Simulation summary

orthorhombic potassium difluoroiodate (KIO<sub>2</sub>F<sub>2</sub>) (space group Pca2<sub>1</sub>) by DFT (r2SCAN) => electrons per atom (filled shells, K 3p) 6.0, band centre from the valence band top (filled shells, K 3p) -10.63 eV, electrons per atom (filled shells, I 5p) 2.1, band centre from the valence band top (filled shells, I 5p) -4.81 eV, electrons per atom (filled shells, O 2p) 4.9, band centre from the valence band top (filled shells, O 2p) -1.67 eV
monoclinic La-Y-Ni-Ga compound La<sub>2</sub>YNi<sub>4</sub>Ga<sub>2</sub> (space group C2/m) by DFT (r2SCAN) => electrons per atom (filled shells, La 5d) 2.4, band centre from the Fermi level (filled shells, La 5d) -2.18 eV, electrons per atom (filled shells, La 4f) 0.2, band centre from the Fermi level (filled shells, La 4f) -1.60 eV, electrons per atom (filled shells, Y 4d) 1.9, band centre from the Fermi level (filled shells, Y 4d) -2.33 eV
monoclinic C<sub>3</sub>HF<sub>6</sub>KO<sub>4</sub>S<sub>2</sub> (space group C2/c) by r²SCAN+rVV10 => electrons per atom (filled shells, K 3p) 6.0, band centre from the valence band top (filled shells, K 3p) -11.25 eV, electrons per atom (filled shells, H 1s) 0.6, band centre from the valence band top (filled shells, H 1s) -6.09 eV, electrons per atom (filled shells, C 2p) 2.2, band centre from the valence band top (filled shells, C 2p) -5.52 eV
hexagonal calcium copper germanide CaCuGe (space group P-6m2) by DFT (r2SCAN) => electrons per atom (filled shells, Cu 3d) 9.8, band centre from the Fermi level (filled shells, Cu 3d) -3.14 eV, electrons per atom (filled shells, Ge 4s) 1.7, band centre from the Fermi level (filled shells, Ge 4s) -8.47 eV, electrons per atom (filled shells, Ge 4p) 3.8, band centre from the Fermi level (filled shells, Ge 4p) -2.28 eV
orthorhombic Mg-Ag-In compound MgAg<sub>2</sub>In<sub>2</sub> (space group Pmmn) by DFT (r2SCAN) => electrons per atom (filled shells, Ag 4d) 9.8, band centre from the Fermi level (filled shells, Ag 4d) -5.55 eV, electrons per atom (filled shells, In 5s) 1.3, band centre from the Fermi level (filled shells, In 5s) -5.69 eV, electrons per atom (filled shells, In 5p) 2.5, band centre from the Fermi level (filled shells, In 5p) -2.91 eV
Sr2MgAl3Ge4 (space group P-4m2) by DFT (r2SCAN) => electrons per atom (filled shells, Al 3p) 2.1, band centre from the Fermi level (filled shells, Al 3p) -4.58 eV, electrons per atom (filled shells, Ge 4s) 1.4, band centre from the Fermi level (filled shells, Ge 4s) -8.84 eV, electrons per atom (filled shells, Ge 4p) 3.4, band centre from the Fermi level (filled shells, Ge 4p) -3.22 eV
triclinic C<sub>16</sub>H<sub>11</sub>BrO<sub>2</sub> (space group P-1) by r²SCAN+rVV10 => electrons per atom (filled shells, Br 4p) 5.0, band centre from the valence band top (filled shells, Br 4p) -2.73 eV
orthorhombic In<sub>2</sub>SnTeO<sub>8</sub> (space group Cmmm) by DFT (r2SCAN) => electrons per atom (filled shells, O 2p) 5.0, band centre from the valence band top (filled shells, O 2p) -2.39 eV